otherwise H-terminated Si(001)-2×1, band of the scissor of SiH2 bonded to C and Cl (one mode per cell) at the reacting site after the step SiH2Cl2(g) → SiH2Cl* + Cl* (at the two atoms of one dimer (bare Si and bare C)), A$_{cell}$ = 2.4 nm² by PBEsol (remark: not checked against measurements; the product may have lower forms) -> infrared intensity I$_⊥$ (per cell, field perpendicular to the surface plane) 2.2 km/mol
H$_2$S/zb-ZnS(110) (one molecule per top-layer Zn, 1/3 dissociated into SH and H), band of the bend of SH bonded to Zn (one mode per cell) at the reacting site before the step S-H* + HfCl4 → S-HfCl3* + HCl, A$_{cell}$ = 1.2 nm² by PBEsol (remark: not checked against measurements; rough, from few k-points) -> absolute IR intensity A per cell (E ∥ surface, both directions summed) 17 km/mol
β-Si3N4(0001) with 6.0 NH2 and 6.0 NH per nm², band of the free N-H stretch of hydrogen-bonded NH2 bonded to Si (one mode per cell) at the reacting site after the step N-HfCl2(NH2)* + NH3 → N-HfCl(NH2)2* + HCl (earlier: HfCl4 binds at N-H and loses Cl as HCl, then NH3 replaces the grafted group's Cl with NH2, releasing HCl), 1.5 nm² cell by r2SCAN+rVV10 (remark: not checked against measurements; the product may have lower forms) -> infrared intensity I$_⊥$ (per cell, field perpendicular to the surface plane) 1.0 km/mol
α-cristobalite SiO2(101) with 4.9 single silanols per nm², band of the O-H stretch of weakly hydrogen-bonded OH bonded to Si (the lower in wavenumber of 2 such; 2 modes per cell) at the reacting site before the step O-SiMe3* + Si2Cl6 → O-Si(SiCl3)Cl2* + SiMe3Cl (earlier: SiMe3(NMe2) binds at O-H and loses NMe2 as HNMe2; SiCl3 = trichlorosilyl), 1.6 nm² cell by rev-vdW-DF2 (remark: not checked against measurements) -> infrared intensity I$_⊥$ (per cell, field perpendicular to the surface plane) 28 km/mol
Si0.5Ge0.5(100)-(2×1), with one H on each dimer atom, band of the Si-H stretch of SiH bonded to two Ge and Si (one mode per cell) at the reacting site after the step Si-H* + Hf(NMe2)4 → Si-Hf(NMe2)3* + HNMe2, 1.2 nm² cell by r2SCAN+rVV10 (remark: not checked against measurements; one random arrangement of the alloy; the product may have lower forms) -> infrared intensity I$_⊥$ (per cell, field perpendicular to the surface plane) 19 km/mol
adsorbate-free Ru(0001), band of the C-H stretch of CH3 bonded to N (the highest in wavenumber of 7 such; 2 modes per cell) at the reacting site after the step Ta(NMe2)5 → Ta(NMe2)4* + NMe2*, A$_{cell}$ = 1.0 nm² by rev-vdW-DF2 (remark: not checked against measurements; the product may have lower forms) -> infrared intensity I$_⊥$ (per cell, field perpendicular to the surface plane) 0.1 km/mol
uncovered MgO(100), band of the antisymmetric deformation of CH3 bonded to Si (mixed with the antisymmetric deformation of CH3 bonded to N; 3 modes per cell) at the reacting site after the step SiMe3(NMe2) → SiMe3* + NMe2*, A$_{cell}$ = 1.4 nm² by rev-vdW-DF2 (remark: not checked against measurements; the product may have lower forms) -> infrared intensity I$_⊥$ (per cell, field perpendicular to the surface plane) 4.6 km/mol
a-InGaZnO$_4$ terminated by OH at an areal density of 6.9 nm⁻², band of the bend of OH bonded to Ga (the higher in wavenumber of 2 such; one mode per cell) at the reacting site before the step O-H* + WF6 → O-WF5* + HF, A$_{cell}$ = 1.2 nm² by PBEsol (remark: not checked against measurements; one small patch, and a learned potential made the glass) -> infrared intensity I$_⊥$ (per cell, field perpendicular to the surface plane) 20 km/mol
hydroxylated (0001) surface of α-Al$_2$O$_3$ at a bridging OH coverage of 15.3 nm⁻², band of the bend of OH bonded to two Al (the 3rd highest in wavenumber of 3 such; one mode per cell) at the reacting site after the step O-SiMe3* + Al2Me6 → O-Al2Me5* + SiMe4 (earlier: SiMe3(NMe2) binds at O-H and loses NMe2 as HNMe2), A$_{cell}$ = 1.4 nm² by PBEsol (remark: not checked against measurements; the product may have lower forms; less sure, as it couples to atoms that were held) -> infrared intensity I$_⊥$ (per cell, field perpendicular to the surface plane) 13 km/mol
OH-terminated 4H-SiC(0001) (one OH per surface Si atom), band of the O-H stretch of hydrogen-bonded OH bonded to Si (the 3rd highest in wavenumber of 3 such; one mode per cell) at the reacting site after the step O-H* + HfCl4 → O-HfCl3* + HCl, A$_{cell}$ = 1.0 nm² by rev-vdW-DF2 (remark: not checked against measurements; an idealized termination; the product may have lower forms) -> infrared intensity I$_⊥$ (per cell, field perpendicular to the surface plane) 200 km/mol
aminated monoclinic HfO2(001), with 3.8 bridging NH2 and 3.8 bridging OH per nm², band of the antisymmetric deformation of CH3 bonded to Si (6 modes per cell) at the reacting site after the step N-H* + SiMe3(NMe2) → N-SiMe3* + HNMe2, 1.1 nm² cell by PBEsol (remark: not checked against measurements; the product may have lower forms) -> infrared intensity I$_⊥$ (per cell, field perpendicular to the surface plane) 6.8 km/mol
adsorbate-free Rh(111), band of the umbrella of CH3 bonded to two Rh (one mode per cell) at the reacting site before the step Me* + H* → CH4 (earlier: CH4 dissociates at a bond to H), A$_{cell}$ = 1.0 nm² by rev-vdW-DF2 (remark: not checked against measurements) -> infrared intensity I$_⊥$ (per cell, field perpendicular to the surface plane) 3.1 km/mol
adsorbate-free Cu(111), band of the Mo-Cl stretch of Cl bonded to Mo (one mode per cell) at the reacting site after the step MoO2Cl2 → MoO2Cl* + Cl*, A$_{cell}$ = 0.9 nm² by rev-vdW-DF2 (remark: not checked against measurements; the product may have lower forms) -> infrared intensity I$_⊥$ (per cell, field perpendicular to the surface plane) 28 km/mol
adsorbate-free Mo(110), band of the bend of CH bonded to two C and N (mixed with the rock of CH3 bonded to C; C-C stretch of CH3 bonded to C; the lower in wavenumber of 2 such; 2 modes per cell) at the reacting site after the step SiH3(NiPr2) → SiH3* + NiPr2*, A$_{cell}$ = 1.1 nm² by rev-vdW-DF2 (remark: not checked against measurements; the product may have lower forms) -> infrared intensity I$_⊥$ (per cell, field perpendicular to the surface plane) 0.0 km/mol
AlN(0001), with OH on three in four of the top Al atoms and H2O on the rest, band of the Al-O stretch of OH bonded to Al (mixed with the motion of the slab's own bonds; the lower in wavenumber of 2 such; 8 modes per cell), 1.0 nm² cell by PBEsol (remark: not checked against measurements; the slab has an unscreened polarization field) -> infrared intensity I$_⊥$ (per cell, field perpendicular to the surface plane) 7.7 km/mol